First-principles data

VNi₃Se₄ (P4̄3m); WC; density of states within about 0.2 eV of the Fermi energy 1.192 states/eV per atom